| formula | symmetry | system | functional | remark | result |
|---|---|---|---|---|---|
| gallium interstitial in amorphous La2Si2O7 | - | charge state +1, averaged over the lowest-energy site in each cell | r2SCAN | a learned potential made the glass | Bader charge of Ga 0.76 e; net spin moment 0.0 μB |
| substitutional Ga on the Ta site in amorphous TaC | - | averaged over sites | r2SCAN | a learned potential made the glass | Bader charge of Ga 0.72 e; Bader volume of Ga 12.8 Å³; magnetic moment of Ga 0 μB; distance from Ga to its nearest atom 2.12 Å |
| (010)-oriented β-Ga2O3 with a hydroxylated surface (terminal OH: 5.8 × 10¹⁴ cm⁻², bridging OH: 5.8 × 10¹⁴ cm⁻²) | - | surface Ga atom (bonded to 4 O, and to O of the adsorbate; 1.9 Å below the adsorbate-free surface's top heavy atom) beside the adsorbed product of the step OH* + MeSO3H → O3SMe* + H2O, θ = 0.73 nm⁻² | r2SCAN on r2SCAN+rVV10 geometries | the product may have lower forms | Bader charge of Ga (ground state) 1.99 e; Bader charge of Ga (with the core hole, counting its charge) 2.39 e |
| magnesium oxide (MgO) | Fm-3m, #225 | gallium replacing magnesium adjacent to sodium replacing magnesium, charge 0, atom: Ga with 6 O at 2.00 to 2.07 Å, part of the defect | r2SCAN | - | Bader charge of Ga (ground state) 1.91 e |
| wurtzite AlN | - | beryllium replacing aluminum adjacent to gallium replacing aluminum, charge -1, atom: Ga with 4 N at 1.93 to 1.97 Å, part of the defect | r2SCAN | - | Bader charge of Ga (ground state) 1.59 e |
| Ga single atom on a free-standing 1H-TaS2 monolayer with a single O-for-S substitution in the top S layer | - | adatom binding site reached from the lower side | rev-vdW-DF2 | - | Bader charge of Ga 0.64 e; Hirshfeld moment of Ga 0.00 μB; net spin moment 0.0 μB; shortest Ga-S distance 2.71 Å; shortest Ga-Ta distance 3.54 Å |
| an extra Ga atom in amorphous Ru70Ta30 | - | relaxed from the largest voids, mean over sites | r2SCAN | a learned potential made the glass | Bader charge of Ga (at rest) 0.06 e; Bader volume of Ga (at rest) 12.6 Å³; magnetic moment of Ga (at rest) 0 μB; distance from Ga to its nearest atom (at rest) 2.47 Å |
| niobium nitride (NbN) | P-6m2, #187 | gallium diffusing by the vacancy mechanism, substituting for Nb, as a complex with a vacant Nb site | r2SCAN | - | Bader charge of Ga (at the transition state) 1.10 e; magnetic moment of Ga (at the transition state) 0.01 μB; relaxation volume (at the transition state) -1.4 Å³; shortest Ga-N distance (at the transition state) 2.17 Å; shortest Ga-Nb distance (at the transition state) 2.66 Å |